At the r²SCAN level, hexagonal lithium borocarbide (space group P-6m2) shows a volume per atom of 7.7 Å³ per atom.

At the r2SCAN+U level, rhombohedral FeAl2VO6 (space group R3) shows a volume per atom of 9.3 Å³ per atom.

According to r2SCAN+rVV10, tetragonal Fe3Co2Rh (space group P4/mmm) has a volume per atom of 12.0 Å³ per atom.

According to r²SCAN, monoclinic Cs5KAsI3 (space group P21/c) has a volume per atom of 51.2 Å³ per atom.

At the r2SCAN+rVV10 level, orthorhombic ZnTi2GeS6 (space group Pmn21) shows a volume per atom of 20.8 Å³ per atom.

According to r²SCAN, tetragonal Ca2YFe6P6 (space group I4/mmm) has a volume per atom of 14.4 Å³ per atom.

At the r²SCAN level, hexagonal NiPd5 (space group P-6m2) shows a volume per atom of 14.4 Å³ per atom.

At the r2SCAN+rVV10 level, Ge2TaSe4 (space group P3m1) shows a volume per atom of 22.5 Å³ per atom.